First-principles data

Within rev-vdW-DF2, a Ta_Hf center in trigonal HfWSTe3 (#156) (site fraction 1/4) is found to have a substitution energy E_sub of 1.2 eV.
Within r²SCAN, an Ag_Au center (next to 4 Au and 8 Pt) in tetragonal Au3Pt5 (#139) (site fraction 1/12) is found to have a substitution energy E_sub of -0.3 eV.
Within rVV10, an In_Ti center (next to 3 S and 3 Se) in trigonal SnTiS3Se (#156) (site fraction 1/6) is found to have a substitution energy E_sub of 2.9 eV.
Within MACE-MPA-0 (machine-learned potential), a Ni_Zn center in hexagonal close-packed zinc (site fraction 1/36) is found to have a substitution energy E_sub of -0.6 eV.
Within PBEsol+D3(BJ), a Pb_In center in rhombohedral InAuSeTe (#160) (site fraction 1/7) (remark: doubtful: it includes the strain energy of another functional's geometry) is found to have a substitution energy E_sub of 0.0 eV.
Within PET-MAD-S 1.6 (machine-learned potential), a Zn_Al center in rhombohedral CuAl (#166) (site fraction 1/16) is found to have a substitution energy E_sub of 0.1 eV.
Within GGA-PBE, a P_Te center in trigonal W2Se3Te (#156) (site fraction 1/4) (remark: doubtful: it includes the strain energy of another functional's geometry) is found to have a substitution energy E_sub of 0.0 eV.
A Sb_Ti center in orthorhombic hafnium titanate (#31) (site fraction 1/4) was studied in GGA-PBEsol (remark: doubtful), where its substitution energy E_sub equals 6.5 eV.